First-principles data

When Ag8 At1 In8 S7 Sb1 Te7 (#1) is calculated with HSEsol, the calculated minimum direct band gap is 0.80 eV, the crystal density is 5.81 g/cm3 and the E_compound − E_competing phases is 55 meV/atom.
When Cs1 Nb3 O8 (#2) is calculated with DFT-HSE06, the calculated electronic band gap is 4.05 eV.
We ran r2SCAN+rVV10 on a (121)-oriented surface of S3 Sc1 Y1 (#62) (a different cut) and found that its surface energy σ is 0.97 J m-2.
When K2 O8 V3 (#100) is calculated with r2SCAN+U, the crystal density is 2.87 g/cm3 and the E_compound − E_competing phases is -16 meV/atom.
We ran DFT-r2SCAN on As1 Pd8 (#65) and found that its crystal density is 11.06 g/cm3, its E_compound − E_competing phases is 10 meV/atom, its cohesive energy is 4.14 eV/atom and its DOS at E_F is 0.82 per eV per atom.
When As17 Si4 Sm18 (#164) is calculated with DFT-r2SCAN, the crystal density is 6.81 g/cm3, the E_compound − E_competing phases is 28 meV/atom and the DOS at E_F is 0.12 per eV per atom.
When Mg17 Zn12 (#217) is calculated with DFT-r2SCAN, the volume is 18.2 Å3/atom.
When Na2 O10 Ti5 (#10) is calculated with DFT-r2SCAN, the E_form is -2.99 eV/atom.